| Crystal | Space group | Case | Method | Result |
|---|---|---|---|---|
| β-Ga2O3 | C2/m | W on Ga's site, octahedral Ga site, charge +3 | HSE | nearest-neighbor W–O distance (2 O atoms) 1.84 angstrom; stretching force constant between tungsten and each of its 2 nearest oxygen atoms 20.8 eV/Å²; W–O distance (3rd nearest O atom) 1.91 angstrom; spring constant for stretching between tungsten and the 3rd closest oxygen atom 11.7 eV/Å²; distance between W and its 4th closest O neighbour 1.93 angstrom; bond-stretching force constant k between W and its 4th closest O atom 11.0 eV/Å² |
| cassiterite (SnO2) | - | W at the Sn position, charge +2 | r²SCAN | nearest-neighbor W–O distance (4 O atoms) 1.93 angstrom; stretching force constant between tungsten and each of its 4 nearest oxygen atoms 9.4 eV/Å²; 5th to 6th shortest W–O interatomic distance 1.95 angstrom; k_stretch(W–O) for the 5th–6th nearest O 7.1 eV/Å² |
| ZnInGaO4 | R3m | W at the Zn position, ordered model, charge +4 | r²SCAN | nearest-neighbor W–O distance (3 O atoms) 1.80 angstrom; stretching force constant between tungsten and each of its 3 nearest oxygen atoms 32.2 eV/Å²; distance between W and its 4th closest O neighbour 1.81 angstrom; bond-stretching force constant k between W and its 4th closest O atom 28.1 eV/Å²; distance between W and its 5th closest O neighbour 2.34 angstrom; bond-stretching force constant k between W and its 5th closest O atom -1.4 eV/Å² |
| bixbyite In2O3 | Ia-3 | W on In's site, C2-symmetric In site, charge +3 | HSE | nearest-neighbor W–O distance (2 O atoms) 1.86 angstrom; stretching force constant between tungsten and each of its 2 nearest oxygen atoms 17.2 eV/Å²; distance from W to each of its 3rd to 4th closest O neighbors 1.88 angstrom; spring constant for stretching between tungsten and the 3rd to 4th closest oxygen atoms 16.4 eV/Å²; 5th to 6th shortest W–O interatomic distance 2.11 angstrom; k_stretch(W–O) for the 5th–6th nearest O 1.8 eV/Å² |